reaction Ru(chd)(CO)3* → Ru(CO)3* + chd* on Ru(0001) precovered with 7.5 H per nm², 1.59 nm² cell, chd: 1,3-cyclohexadiene; harmonic transition-state theory on r2SCAN+rVV10//rev-vdW-DF2 (remark: the same calculation in rev-vdW-DF2 missed its lab check on clean surfaces' barriers; DFT didn't follow the whole path; may be too fast, as any rise to the separated fragments isn't counted); base-10 logarithm of the forward reaction rate constant in s⁻¹ at 200 °C: -4.1; base-10 logarithm of the forward reaction rate constant in s⁻¹ at 300 °C: -0.7; base-10 logarithm of the forward reaction rate constant in s⁻¹ at 400 °C: 1.7; log₁₀ of the reaction probability per gas-surface collision at 300 °C, without blocking by the layer: 0.0
H₂* → 2 H* on Cl-precovered Mo(110) (8.9 Cl/nm²), in-plane cell area 1.12 nm²; harmonic transition-state theory on r2SCAN+rVV10//rev-vdW-DF2 (remark: the same calculation in rev-vdW-DF2 missed its lab check on clean surfaces' barriers); base-10 logarithm of the forward reaction rate constant in s⁻¹ at 200 °C: 4.7; base-10 logarithm of the forward reaction rate constant in s⁻¹ at 300 °C: 5.4; base-10 logarithm of the forward reaction rate constant in s⁻¹ at 400 °C: 5.9; log₁₀ of the reaction probability per gas-surface collision at 300 °C, without blocking by the layer: -5.7